Computed values

compound	space group	case	method	remark	bulk modulus [GPa]
MnFeS$_{2}$O$_{8}$	Amm2, #38	2 + 2 superlattice	MACE-MPA-0 (machine-learned potential)	-	61
MgCdSi2As2P2	P-4	2 + 2 superlattice	MACE-MPA-0 (machine-learned potential)	-	73
MnFeC$_{2}$O$_{6}$	R-3, #148	1 + 1 superlattice	DFT-PBEsol	not the ground state	118
PbSnSTe	P4/mmm, #123	-	PET-MAD-S 1.6 (machine-learned potential)	-	46
Cs$_{2}$Cd$_{2}$Br$_{3}$Cl$_{3}$	R-3m, #166	1 + 1 superlattice	DFT-PBEsol	-	32
In2GaAsPSb	Pc	2 + 2 superlattice	PET-OMat-S (machine-learned potential)	-	47
Zn$_{4}$S$_{2}$SeTe	Pm, #6	-	DFT-PBE	-	58
YRhAs	I4$_{1}$md, #109	-	PET-OMat-S (machine-learned potential)	-	112